Calculated properties

crystal	space group	case	method	remark	result
strontium hydride fluoride	F$\bar{4}$3m	-	optB86b-vdW	-	E$_{form}$ -2.35 eV atom⁻¹
Mg$_{3}$Pt$_{4}$V	I4/mmm	-	DFT-r2SCAN	-	maximum atomic magnetic moment μ$_{max}$ 2.07 Bohr magnetons; magnitude of the spin polarization at the Fermi level 44 %
Li$_{3}$O$_{5}$Re	P$\bar{1}$	-	DFT-r2SCAN	-	larger of the average electron and hole effective masses 5.47 m0; ⟨m*⟩(heavier carrier)/⟨m*⟩(lighter carrier) 1.54
TlTaBr6Cl2	P-1	-	r2SCAN+rVV10	without LO-TO splitting	highest-frequency Γ mode without LO–TO splitting 353 cm-1
cubic lead scandium tantalate	Fm$\bar{3}$m	-	r2SCAN+rVV10	-	E$_{form}$ -2.63 eV atom⁻¹
Zr3Nb2Si3C	P63/mcm	-	DFT-PBEsol	-	PBEsol orientation-averaged coefficient of linear thermal expansion α at room temperature in the full quasiharmonic approximation 6.5 ppm/°C; PBEsol percentage of the other modes' thermal expansion cancelled at room temperature by phonons that stiffen on expansion 0.0 %
NaZn2ScO4	R3m	-	a calculation of effective masses (r2SCAN on HSE06's structure, without spin-orbit coupling)	-	hole effective mass in the lightest direction 1.44 m0; energy separation to the next band at the valence band maximum 0.00 eV; smallest vertical gap to the next band up among states near the conduction band edge 2.10 eV; closest approach in energy of the top valence band to the next lower band around the VBM 0.00 eV
NaO$_{6}$SbW	R3	-	DFT-r2SCAN	-	crystal density 6.41 g/cm^3; formation energy with respect to competing phases 59 meV/atom; atomisation energy per atom 5.14 eV atom⁻¹
NaCuS	P63/mmc	gap: HSE06, wavelength: 589, thickness: 500	an independent-particle absorption spectrum with spin-orbit coupling (r2SCAN, with HSE06's shift)	-	theoretical absorption onset offset E$_{onset}$ − E$_{g}$ including SOC 0.04 eV; refractive index at 589 nm including spin-orbit coupling 2.52; optical birefringence at λ = 589 nm with spin-orbit interaction 0.504
bismuth sulfoiodide	C2/m	-	a calculation of effective masses (r2SCAN on r2SCAN+D3's structure, without spin-orbit coupling)	-	hole effective mass in the lightest direction 0.73 m0; m$_{h}$* along the heaviest direction 4.31 m0; m*$_{DOS}$,h 5.54 m0; energy separation to the next band at the valence band maximum 0.32 eV; closest approach in energy of the top valence band to the next lower band around the VBM 0.00 eV
PtPb4	P4/nbm	-	r2SCAN+rVV10	-	largest principal plasma frequency 5.14 eV; range of the plasma energy ħω_p over all directions (highest minus lowest) 0.41 eV
As$_{2}$CsIn$_{2}$	I4/mmm	-	DFT-PBE	-	volume per atom 34.1 Å³/atom
NaAgAs2Te4	R-3m	-	r2SCAN+rVV10	-	crystal density 6.14 g/cm^3; formation energy with respect to competing phases 50 meV/atom; atomisation energy per atom 2.76 eV atom⁻¹
BeGeTh	I4$_{1}$md	-	DFT-PBEsol	-	volume per atom 19.1 Å³/atom
As$_{2}$NaRh$_{2}$	I4/mmm	-	DFT-PBEsol	-	phonon-limited resistivity along the most conductive direction at room temperature 36.21 uOhm cm; resistivity anisotropy ρ$_{max}$/ρ$_{min}$ 2.15; phonon-limited electrical resistivity at 77 K from the Ziman formula 8.56 uOhm cm; phonon-limited (1/ρ)(dρ/dT) at room temperature 0.35 % per K; Drude relaxation time at room temperature 8.7 fs; plasma frequency (PBEsol) 3.57 eV
Al$_{3}$N$_{5}$ZnZr	R3m	-	r2SCAN+rVV10	-	formation energy with respect to competing phases 39 meV/atom